## α-Ga$_{2}$O$_{3}$ (R-3c) doped with F on 4.17% of the O sites (2.6×10²¹ cm⁻³), neutral dopants on a regular lattice, r2SCAN cell of the dopant-free crystal, SOC off
HSE06 on r2SCAN geometries results
remark: this method missed its lab check
calculated change in the band gap on doping (between the host-like band edges): -0.331 eV

## RhCl(CO)$_{2}$* → RhCl(CO)* + CO* on Rh(211) with 7.5 CO/nm² preadsorbed, A = 1.07 nm²
rev-vdW-DF2 results
remark: the saddle has no imaginary mode on a rigid slab; the saddle is mainly another motion than the bond's breaking
Rh-C distance in the transition state (breaking bond): 2.86 Å
net Bader charge on the adsorbate in the transition state: -0.24 e
zero-point correction to the forward barrier: 0.00 eV

## the aqueous cleavage of the Si-O bond of SiF3-OAl(OH)2(H2O) (a cluster model of a silicate of Al) by OH⁻, 3 further explicit waters, etchant at 1 mol/L, associative path
ωB97M-V/SMD//B3LYP-D4 results
remark: this method missed its lab check; includes the metal's uptake of water; the metal may hold too few waters; forms with a further bridge, which can be much lower, were left out
Gibbs energy of the third intermediate relative to the separated reactants (adduct, 25 °C): -71.0 kJ/mol
Gibbs energy of the product complex relative to the separated reactants (25 °C): -63.0 kJ/mol

## Ir(MeCp)(cod) adsorbed on Ir(100), cod: 1,5-cyclooctadiene
RPBE//rev-vdW-DF2 results
remark: the same calculation in rev-vdW-DF2 missed its lab check
adsorption energy (negative if bound): 0.10 eV
formation energy (against Ir(s), CH4(g) and H2(g)): 16.95 eV

## isolated slab with 6 metal-atom layers built from bulk P21/c Hf$_{0.5}$Zr$_{0.5}$O$_{2}$ in the (-111) orientation, Hf and Zr in alternate planes, with 2 H2O taken up on each face, doped with 1 La for Hf and 1 interstitial H per 44 Å² cell, dopants in the second cation layer at the face with the higher vacuum level before doping
PBEsol on r2SCAN+rVV10 geometries results
remark: not checked against measurements; sensitive to the arrangement of H
change on doping in the vacuum-level step (face with the higher vacuum level before doping minus face with the lower vacuum level before doping): 0.23 eV

## amorphous In-Ga mixed oxide with a molar In-to-Ga ratio of 3:1, In atom (bonded to 6 O; 3.27 Å from the defect) at interstitial H (charge -1; as a hydroxyl; nearest metals Ga at 2.7 Å, Ga at 2.7 Å, In at 2.8 Å, In at 2.8 Å and Ga at 3.2 Å)
DFT-r2SCAN results
remark: not checked against measurements; a learned potential made the glass; metals trap two of the electrons, and in HSE06 such forms are almost never as stable as charge +1; includes a lasting rearrangement of the glass; without the cell's charged background, about 0.2 eV higher per unit of positive charge; with the core hole its sign may differ
initial-state In 1s binding-energy shift (relative to its element's mean in the defect-free film): 0.10 eV
initial-state In 1s binding-energy shift (relative to the same atom without the defect): 0.06 eV

## WS$_{2}$, W primary knock-on atom (PKA), 2H polytype (6 S neighbours), 150-atom box at 0 K on the r2SCAN+rVV10 lattice, knock-on aimed ~3° off one bond, into its partner, 3° from head-on at a bonded neighbour, 130° from the c axis, clearing the S atom 2.4 Å ahead by 0.1 Å, single 27.1 eV knock-on run
RPBE on r2SCAN geometries results
remark: not checked against measurements
potential energy over the perfect crystal's (at the trajectory's highest frame): 20.91 eV

## Cl/Si(100) at a coverage of 10.2 atoms/nm² (starting from the clean p(2×2) buckled-dimer surface), one impact of a neutral 25 eV Xe atom, incident along the surface normal, on a trajectory passing 1.55 Å from the Cl atom 0.7 Å below the top and 1.81 Å from the Cl atom 1.9 Å below the top, substrate at 0 K, depth measured down from the topmost host atom, negative above it
r2SCAN molecular dynamics results
remark: one trajectory, not a mean
depth of the projectile (at 1.3 fs): -3.10 Å
depth of the projectile (at 11.6 fs): -2.48 Å
depth of the projectile (at 22.3 fs): -1.83 Å
depth of the projectile (at 33.3 fs): -1.18 Å
depth of the projectile (at 44.9 fs): -0.54 Å
depth of the projectile (at 57.9 fs): 0.09 Å

## t-phase ZrO$_{2}$ (space group P42/nmc) with 6.25 cation% Ba and 12.5 cation% Nb, unstressed, disorder represented by a single Zr$_{26}$Nb$_{4}$Ba$_{2}$O$_{64}$ quasirandom cell
r2SCAN+rVV10 results
remark: the tetragonal cell is distorted, and is tetragonal only on average
effective coordination number of O: 2.9
mean bond length of O: 2.113 Å

## gaseous ScEt2(OH), name: diethyl(hydroxo)scandium
ωB97M-V//ωB97X-D3(BJ) results
Sc 4s share of the extra electron's orbital in the rearranged anion: 34 %
Sc 3d share of the extra electron's orbital in the rearranged anion: 30 %
share of the extra electron's orbital in the rearranged anion that lies outside the free atoms' occupied shells: 30 %
root-mean-square radius of the extra electron's orbital in the rearranged anion: 2.5 Å

## gaseous ReF3, name: rhenium trifluoride
G0W0@ωB97X-D3(BJ)//ωB97X-D3(BJ) results
remark: not checked against measurements
binding energy of occupied level 7 (counted from the highest, with levels of like energy grouped): 17.9 eV
binding energy of occupied level 8 (counted from the highest, with levels of like energy grouped): 37.3 eV

## hydroxylated wurtzite ZnO(0001), with 5.6 bridging OH per nm², F atom (bonded to Zn of the surface) of intact adsorbed ClF3, coverage 0.92 per nm²
r2SCAN ΔSCF on r2SCAN+rVV10 geometries results
remark: not checked against measurements; the slab has an unscreened polarization field; partly dissociated, with a bond stretched by over 18%; at best metastable, as a reacted form is lower; a bond of the surface opens
core-level F 1s binding-energy shift (relative to F bonded to Cl in gaseous ClF3, 1.71 Å from its heavy neighbour): -5.42 eV
initial-state part of the F 1s shift (relative to F bonded to Cl in gaseous ClF3, 1.71 Å from its heavy neighbour): -3.40 eV
final-state (screening) part of the F 1s shift (relative to F bonded to Cl in gaseous ClF3, 1.71 Å from its heavy neighbour): -2.02 eV

## Ti (space group P6$_{3}$/mmc), Ni solute atom at an Ti lattice site near the I2 SF on (0001)
PBEsol on r2SCAN geometries results
remark: not checked against measurements
segregation energy (on the site nearest the fault plane, negative if bound): -0.046 eV
segregation energy (on the lowest site near the fault, negative if bound): -0.173 eV

## CH$_{3}$* → CH$_{2}$* + H* step on RhAl(110) with Al/Rh termination and a CH$_{3}$ precoverage of 7.9 nm⁻², A = 1.01 nm²
rev-vdW-DF2 results
C-H distance in the transition state (breaking bond): 1.85 Å
magnitude of the transition state's imaginary frequency (rigid slab): 605 cm-1
net Bader charge on the adsorbate in the transition state: -0.84 e
zero-point correction to the forward barrier: -0.13 eV

## HfO$_{2}$/SiO$_{2}$ on Si$_{0.75}$Ge$_{0.25}$(001) pseudomorphically strained to Si, added Cl atom (bonded to 1 Si at 2.08 Å; 0.5 Å into the amorphous SiO2 from the Si0.75Ge0.25/SiO2 interface at the channel's lower face) at a Si dangling bond (backed by two Ge and one Si) with added Cl (charge 0; 0.1 Å into the Si0.75Ge0.25 from the Si0.75Ge0.25/SiO2 interface at the channel's lower face) in a stack
DFT-HSE06 results
remark: one small model of the interface; the alloy is an ordered stand-in
intrinsic-atomic-orbital (IAO) charge of Cl (ground state): -0.26 e

## pre-reaction complex of the gas-phase protolysis B(CH$_{3}$)$_{3}$ + N$_{2}$H$_{4}$ → B(CH$_{3}$)$_{2}$(NHNH$_{2}$) + CH$_{4}$, spin multiplicity 1
PBE0-D3(BJ)//ωB97X-D3(BJ) results
remark: not checked against measurements
enthalpy at 298 K relative to the separated reactants: -78.1 kJ/mol

## amorphous SiBCN with 8 at.% H (Si$_{28}$B$_{24}$N$_{54}$C$_{8}$H$_{10}$ model), reaction Si-N + HBr → Si-Br + H-N of one molecule with one Si-N bond, a single 1.67 Å bond taken as typical, Si under attack has 3 Si–N and 1 Si–C bonds, leaving N bridges 3 Si with angles of 124° and 140° to the attacked bond
PBE0-D3(BJ) on r2SCAN+rVV10 geometries results
remark: not checked against measurements; the glass is a bond-switching model; other bonds change too; this glass's gap and easiest reactions may be those of defects
energy of the molecule beside the bond before it reacts (relative to the free gas and the empty glass): 6.11 eV

## isolated Pd(ads) at step B (triangular microfacet) of Zn(0001)
DFT-PBEsol results
remark: the adatom is metastable, as it's lower once it enters or rearranges the surface
energy at the step's foot relative to the terrace: -0.863 eV

## gas-phase protolysis MoCp2Cl2 + N2H4 → Mo(NH2NH)CpCl2 + CpH
r2SCAN-D4//ωB97X-D3(BJ) results
remark: the same calculation in ωB97M-V missed its lab check on transition metals' reaction enthalpies
reaction enthalpy at 298 K: 2.1 kJ/mol

## cubic Y$_{2}$O$_{3}$ (space group Ia-3), N$_\text{O}$-N$_\text{O}$, charge state +2, total spin 1, approximate point group C2
DFT-HSE06 results
remark: such values missed their lab check; not corrected for spin contamination; values under 150 MHz may be the supercell's
zero-field splitting D (spin-spin part only): 21122 MHz
size of the zero-field splitting E (spin-spin part only): 121 MHz

## rutile (TiO$_{2}$), Pd$_\text{Ti}$, spin-polarized, total moment 1 μB at charge state -1 and 2 μB at charge state -2
HISS results
remark: depends on the cell's size; such values missed their lab check
vertical emission energy if radiative (electron capture at charge -1): 0.37 eV
vertical photoionization energy (electron release from charge -2): 3.05 eV

## Pd$_{2}$Si (space group P-62m), chlorine interstitial migration, via a kick-out step in which Cl replaces a lattice Pd atom
DFT-r2SCAN results
remark: not checked against measurements; the whole cell distorts at a saddle, so it may depend much on the cell's size; the small cell strains the saddle, raising its energy; one hop wasn't confirmed by a DFT saddle, so a barrier may be higher; a lower path may have been missed
migration barrier for diffusion in three dimensions (without zero-point energy): 2.23 eV
migration barrier for diffusion in three dimensions (with zero-point energy): 2.23 eV

## InP, Si$_\text{In}$-H$_\text{i}$, charge +1, spin 1/2, about C3v symmetry, nucleus: P with 1 Si at 2.27 Å and 3 In at 2.60 to 2.64 Å, 4.43 Å from the atom with the most spin, mean of 3 alike
PBEsol on HSE06 geometries results
remark: this charge is never the stable one; the isotropic part lacks core polarization; in a test radical the isotropic part was over 25% off the all-electron value
isotropic ³¹P hyperfine coupling a: 28.1 MHz
axial ³¹P hyperfine coupling b (A∥ = a + 2b): 11.0 MHz

## α-quartz SiO$_{2}$(0001) with 9.7 geminal silanols per nm², after adding 5.6 HCl per nm², one impact of a neutral 25 eV Ar atom, at the instant of maximum force on the projectile, normal incidence onto a 0 K slab, aimed 0.1 Å from the highest Si, flight line 1.22 Å from Cl (0.6 Å above the top) and 0.10 Å from Si (1.1 Å below the top)
r2SCAN+rVV10 on r2SCAN geometries results
remark: not checked against measurements; one trajectory, not a mean
potential energy (relative to the slab at rest and the projectile far away): 7.47 eV

## sixth transition state in the aqueous cleavage of the Si-O bond of Si(NH2)2(OH)-OSiH3 (a cluster model of silicon oxynitride) by HF with H3PO4, 3 further explicit waters, etchant at 1 mol/L, its parts already together, associative path; at this point: Si-O breaks
ωB97M-V/SMD//B3LYP-D4 results
Si-O Wiberg bond order (bond to the leaving group): 0.10
intrinsic atomic orbital charge on the central Si: 1.89 e
intrinsic atomic orbital charge on the leaving O: -0.90 e

## GaP (F-43m) with Mg on 6.25% of the Ga sites (1.5×10²¹ cm⁻³), periodic array of neutral dopants, at the undoped r2SCAN lattice, no spin-orbit coupling
TASK on r2SCAN geometries results
remark: not checked against measurements
shift of the valence band edge on doping (aligned at the host's cores): 0.093 eV
spectral weight kept by the valence band edge: 96 %
share of the valence band edge on Mg: 0.7 %
shift of the conduction band edge on doping (aligned at the host's cores): 0.106 eV
spectral weight kept by the conduction band edge: 96 %
share of the conduction band edge on Mg: 0.5 %

## corundum (Al$_{2}$O$_{3}$), W$_\text{i}$, spin-polarized, total moment 0 μB at charge state +4 and 1 μB at charge state +3
DFT-r2SCAN results
remark: the same atoms are lower as another defect; one charge is never the lowest (negative U); the spin is unsure; it has rearranged away from the named sites; such energies were too low in their lab check
vertical emission energy if radiative (electron capture at charge +4): 3.57 eV
vertical photoionization energy (electron release from charge +3): 5.82 eV
vertical emission energy if radiative (hole capture at charge +3): 1.33 eV
vertical photoionization energy (hole release from charge +4): 3.58 eV

## fluorinated MgO(111), with 13.1 F per nm², reaction Mg* + 2 F* → Mg vacancy + MgF2(g) at a top Mg atom (originally bonded to 3 O and 3 F), cell area 1.22 nm²
HSE06-D3(BJ)//r2SCAN+rVV10 results
remark: not checked against measurements
desorption energy of the etch product: 7.12 eV

## GaN, H$_\text{i}$-N$_\text{i}$, spin-polarized, total moment 0 μB at charge state +2 and 1 μB at charge state +1
HSE06 + one-dimensional multiphonon theory results
remark: the pair isn't bound at some charges; such values missed their lab check badly, and real capture can be far faster
direct multiphonon capture cross-section at 300 K (hole capture at charge +1): 6e-21 cm²
direct multiphonon capture cross-section at 150 K (hole capture at charge +1): 1.7e-23 cm²
direct multiphonon capture cross-section at 450 K (hole capture at charge +1): 7.7e-20 cm²
direct multiphonon capture coefficient at 300 K (hole capture at charge +1): 6.1e-14 cm³/s
activation energy of the capture cross-section near 300 K (hole capture at charge +1): 0.19 eV

## polar orthorhombic (Pca21) ZrO2 with La on 6.25% of the cation sites and compensating vacancies on 1.56% of the O sites, clamped to the polar phase's (001) plane at -2% biaxial strain, in its own lowest orientation, one quasi-random Zr30La2O63 cell
r2SCAN+rVV10 results
effective coordination number of La: 6.5
mean bond length of La: 2.395 Å
effective coordination number of Zr: 6.6
mean bond length of Zr: 2.142 Å
effective coordination number of O: 3.3
mean bond length of O: 2.146 Å

## the reaction Mo(NH3)P* → MoP* + NH3* on Mo/N-terminated β-Mo2N(001)
rev-vdW-DF2 results
remark: this method puts whole depositions too far uphill; the program warned about an electronic state
reaction energy (each species adsorbed separately): 0.18 eV

## hydroxylated m-HfO$_{2}$(001) with 7.6 bridging OH per nm², reaction O-H* + O-AlMe(OiPr)* → (O)2Al(OiPr)* + CH4 (later ligand exchange; following O-H* + AlMe2(OiPr) → O-AlMe(OiPr)* + CH4; the grafted Al is bonded to two O and one OH of the surface), simulation cell of area 1.06 nm²
transition-state theory on r2SCAN+rVV10 results
remark: this method missed its lab check on barriers
log10 of the rate constant of crossing the barrier in s⁻¹ (100 °C): 1.6
log10 of the rate constant of crossing the barrier in s⁻¹ (200 °C): 4.1
log10 of the rate constant of crossing the barrier in s⁻¹ (300 °C): 5.6
log10 of the rate constant of crossing the barrier in s⁻¹ (400 °C): 6.8